1. AgIO3 (space group R3m): AM05 hole mass (harmonic mean over directions) 0.990 m_e
2. copper indium aluminum oxide (Cu3In2AlO6) (space group C2/m, no. 12): r2SCAN (remark: doubtful) hole mass (harmonic mean over directions) 6.546 m_e
3. Hf2RuZn intermetallic (space group Fm-3m, no. 225): HSE06 energy of formation -0.5 eV/atom
4. Y2Ge2O7 (space group C2/m), -1% biaxial strain in the (001) plane: r2SCAN (remark: doubtful: two programs disagree under PBEsol) lowest optical phonon at the zone centre (negative if imaginary) 43.09 cm⁻¹
5. MoW2S5Te (space group Cm, no. 8): GFN1-xTB (tight binding) bulk modulus 71 GPa
6. MnFe3Co2Ni2 intermetallic (space group C222, no. 21): TASK density of states within about 0.4 eV of the Fermi level 0.682 states/eV per atom, spin polarisation near the Fermi level -65.02 %, largest spin moment on one atom 3.589 μB
7. ordered Cd0.75Zn0.25Se (space group Amm2, no. 38), shear strain of +2.4% between the [010] and [100] directions: Stillinger-Weber (force field) (remark: without LO-TO splitting) top optical phonon 303 cm-1
8. FeB-type HfSi (space group Pnma): PBEsol energy of formation -0.9 eV/atom; vs measured: formation enthalpy = -34 kcal/mol (298 K, listed as formation energy)
9. Cs2Pb2I4ClBr (space group Amm2): BEEF-vdW mean electron mass 0.24 m_e
10. w-InN, shear strain of +4.5% between the [1-100] and [0001] directions: r2SCAN+D3(BJ) energy relative to the unstrained cell 4.959 meV/atom, shear stress 2.269 GPa
11. strontium lead telluride (Sr3PbTe4) (space group Pmmm, no. 47): PBEsol energy of formation -1.4 eV/atom
12. silver gallium bismuth telluride (AgGa2BiTe2) (space group I-4m2, no. 119): rMGGAC calculated smallest direct gap 0.515 eV